DFT results

PtCo4V2GeSi4 in #107, under 7.5 GPa pressure by PET-OMat-S (machine-learned potential) -> atomic volume 11.6 Å^3/atom